HSE06 run on substitutional N at the O site in amorphous InGaZnO4, at an O site originally bonded to Zn at 1.92 Å, Zn at 1.95 Å, In at 2.09 Å, Zn at 2.22 Å (remark: a learned potential made the glass; not checked against measurements, and a related check on crystals missed; a single hole may be bound too weakly; one site in one model) finished: effective correlation energy U = 0.40 eV